Calculated properties

crystal	system	functional	remark	result
amorphous SiO2 film surface with an areal OH density of 4.1/nm²	RuO4 adsorbed on a full inhibitor layer of benzotriazole (bound by benzotriazole + OH* → C6H4N3* + H2O; 2.1 per nm²), 1.45 nm² periodic slab model	transition-state theory on HSE06-D3(BJ)//r²SCAN+rVV10	not checked against measurements; one patch of a glass that a learned potential made; the slab has a lower form; with estimated vibrations	Arrhenius activation energy Ea,des for desorption of the intact molecule, T = 250 °C 0.58 eV; log10(k_des/s⁻¹) for molecular desorption at 150 °C 8.5; log10(k_des/s⁻¹) for molecular desorption at 250 °C 9.8; log10(k_des/s⁻¹) for molecular desorption at 350 °C 10.7
amorphous Si3N4 with 4.3 NH2 and 4.3 NH per nm²	FC6H4NH2 adsorbed, 1.16 nm² cell	transition-state theory on HSE06-D3(BJ)//r²SCAN+rVV10	not checked against measurements; one patch of a glass that a learned potential made; the reference surface relaxed to a lower form; the slab has a lower form	Arrhenius activation energy Ea,des for desorption of the intact molecule, T = 250 °C 0.88 eV; log10(k_des/s⁻¹) for molecular desorption at 150 °C 7.0; log10(k_des/s⁻¹) for molecular desorption at 250 °C 9.1; log10(k_des/s⁻¹) for molecular desorption at 350 °C 10.4; log10(k_des/s⁻¹) for molecular desorption at 450 °C 11.4
amorphous Al2O3 film surface with an areal OH density of 7.2/nm²	tetrakis(dimethylamido)hafnium adsorbed on a full inhibitor layer of (dimethylamino)trimethylsilane (bound by SiMe3(NMe2) + H* → SiC3H9* + C2H7N; 2.7 per nm²), 1.11 nm² periodic slab model	transition-state theory on optB88-vdW//r²SCAN+rVV10	not checked against measurements; one patch of a glass that a learned potential made; the slab has a lower form; with estimated vibrations	Arrhenius activation energy Ea,des for desorption of the intact molecule, T = 250 °C 0.95 eV; log10(k_des/s⁻¹) for molecular desorption at 150 °C 7.8; log10(k_des/s⁻¹) for molecular desorption at 250 °C 10.0; log10(k_des/s⁻¹) for molecular desorption at 350 °C 11.4
bare (110) face of tungsten	MoO2Cl2 adsorbed on a full inhibitor layer of butanethiol (bound by BuSH → C4H9* + S* + ½ H2; 2.7 per nm²), 1.48 nm² periodic slab model	transition-state theory on optB88-vdW//r²SCAN+rVV10	not checked against measurements; the adsorbed precursor is ionized, so this holds only at about one per cell; with estimated vibrations	Arrhenius activation energy Ea,des for desorption of the intact molecule, T = 400 °C 0.85 eV; log10(k_des/s⁻¹) for molecular desorption at 250 °C 8.2; log10(k_des/s⁻¹) for molecular desorption at 400 °C 10.1; log10(k_des/s⁻¹) for molecular desorption at 550 °C 11.2